{"compound": "calcium chromium hydride CaCrH6", "space_group": "R-3, no. 148", "method": "DFT (PBEsol)", "enthalpy of formation [eV/atom]": 0.01}
{"compound": "potassium titanium chloride KTiCl3", "space_group": "P63/mmc, no. 194", "method": "PET-OMat-S (machine-learned potential)", "average volume per atom [Å3/atom]": 25.5}
{"compound": "intermetallic Sr2Ir", "space_group": "Fm-3m, no. 225", "method": "DFT-LDA", "D(E) averaged from about 0.2 eV below to about 0.2 eV above EF [states/eV per atom]": 0.854, "⟨vF⟩ [10⁵ m/s]": 3.695}
{"compound": "intermetallic PdNi4Ag", "space_group": "F-43m, no. 216", "method": "r2SCAN meta-GGA", "remark": "doubtful: a missing or small moment may come from starting with too little spin, or none", "average volume per atom [Å3/atom]": 12.3}
{"compound": "sodium indium bismuth iodide Na2InBiI6", "space_group": "R3, no. 146", "method": "DFT-LDA", "theoretical minimum direct band gap [eV]": 1.687}
{"compound": "cesium tribromocuprate(II) (CsCuBr3)", "space_group": "I4/mmm, no. 139", "method": "r2SCAN0", "remark": "doubtful", "theoretical minimum direct band gap [eV]": 1.287}
{"compound": "cesium selenide CsSe3", "space_group": "P-1, no. 2", "system": "+0.8% strain applied along the [001] axis", "method": "DFT (PBEsol)", "harmonic mean of the directional hole effective masses [m0]": 1.772}
{"compound": "VPt4SSe9", "space_group": "P3m1", "method": "rev-vdW-DF2", "average volume per atom [Å3/atom]": 20.5}
{"compound": "Ga4SbAs3", "space_group": "Cm, no. 8", "system": "+3% strain applied along the [001] axis", "method": "r2SCAN meta-GGA", "strain energy [meV atom⁻¹]": 7.357, "σ_uniaxial (tensile > 0) [GPa]": 3.171}
{"compound": "Pt10PbGe", "space_group": "Pmmm", "system": "on the lattice of Pt10SnPb", "method": "HSE06 hybrid DFT", "theoretical bandgap energy [eV]": 0.00}
{"compound": "BiSr2AsO2Te3", "space_group": "Cm, no. 8", "method": "DFT (PBEsol)", "enthalpy of formation [eV/atom]": -1.37}
{"compound": "zinc telluride (ZnTe)", "space_group": "P63mc, no. 186", "system": "(0001) in-plane biaxial strain of -1%", "method": "PBEsol+D3(BJ)", "theoretical bandgap energy [eV]": 1.21, "experiment": "unstrained ZnTe (F-43m): band gap = 2.3 eV (bulk)"}
{"compound": "MgAg2F8", "space_group": "I422", "method": "DFT (PBEsol)", "enthalpy of formation [eV/atom]": -1.68}
{"compound": "intermetallic CoNiGa2", "space_group": "Pm, no. 6", "method": "DFT (PBEsol)", "enthalpy of formation [eV/atom]": -0.24}
{"compound": "TaNbPd4", "space_group": "Cmmm", "system": "+2% biaxial strain in the (001) plane", "method": "r2SCAN meta-GGA", "average volume per atom [Å3/atom]": 16.3}
{"compound": "Ni3IrSiGe", "space_group": "P-6m2, no. 187", "method": "r2SCAN meta-GGA", "average volume per atom [Å3/atom]": 12.2}